DFT results

Compound; Symmetry; Theory; Energy relative to the composition-weighted average of Al4PAsSb2 and In4PAsSb2 in their Amm2 forms [meV/atom]
ordered Al0.25In0.75P0.25As0.25Sb0.5; Amm2; OFR2; 17.11